r2SCAN gives Cr₄Ru in I4/m, #87 a ρλ along the worst axis of 46.0 ×10⁻¹⁶ Ω m².
r2SCAN gives ScZn in Pnma, #62 a g(EF) of 0.78 per eV per atom.
r2SCAN predicts that Ag₂AuGa₈ in C2/m, #12 has a hyperbolic spectral bandwidth Δ(ħω) of 0.00 eV and a ⟨ε2^inter⟩ (800–2500 nm) of 77.
r2SCAN predicts that Li₂PdPtH₆ in R3̄, #148 has an average net Bader charge per Li atom of 0.91 e, an average net Bader charge per Pd atom of -0.15 e, an average net Bader charge per Pt atom of -0.26 e and an average net Bader charge per H atom of -0.24 e.
r²SCAN+U gives RbNa₂Fe₃(P₂O₇)₂Cl in C2/c, #15 an occupation n_4p per Rb atom of 6.0, a Rb 4p-band center vs. VBM (occupied states) of -10.32 eV, an occupation n_3d per Fe atom of 6.2, a Fe 3d-band center vs. VBM (occupied states) of -3.25 eV, an occupation n_3p per P atom of 1.1 and a P 3p-band center vs. VBM (occupied states) of -6.81 eV.
r²SCAN+rVV10 predicts that C₁₂H₁₂BrPS in P1̄, #2 has an occupation n_2p per C atom of 3.1, an occupation n_1s per H atom of 0.7, a H 1s-band center vs. VBM (occupied states) of -5.40 eV, an occupation n_3p per P atom of 2.6, an occupation n_3p per S atom of 4.7 and a S 3p-band center vs. VBM (occupied states) of -1.21 eV.
r²SCAN+rVV10 predicts that BaAuSbSe3 in P21/m has a bulk-to-shear modulus ratio of 2.02, a longitudinal sound velocity vL of 3.08 km s⁻¹, a shear wave velocity of 1.68 km s⁻¹, a mean sound speed of 1.88 km s⁻¹, a Debye temperature of 185 K and a minimum lattice contribution to the thermal conductivity of 0.39 W m-1 K-1.
r2SCAN predicts that YAgAuZn in F4̄3m, #216 has a cell volume per atom of 19.4 A^3/atom.